Simulation summary

compound, symmetry, system, method, E_vac − E_VBM [eV]
LaIr3Si7, R-3c, "(0001) surface, ending in La over 3 Si, from the bulk band edges", HSE, 3.2